Within LAK on r²SCAN geometries, a Zn atom (bonded to 4 O at 1.91 to 2.12 Å) in a-GaZnO (Ga:Zn = 1:5) (defect-free, quenched sample 2) (remark: such values missed their lab check; a learned potential made the glass) is found to have a ⁶⁷Zn quadrupole coupling constant (C_Q) of -23.6 MHz.